First-principles data

When N on the O site near the a-SiO2/a-InGaZnO4 heterointerface (interface model 2) (in the amorphous InGaZnO4, 3.5 Å away from interface 1) is calculated with HSE06 (remark: one site in one model; a metastable level; the glass itself may hold the carrier; the defect moves or rebonds away from this site; an unsure charge correction; this method missed its lab check), the transition level above valence band of amorphous InGaZnO4 (+7/+6) is 1.85 eV.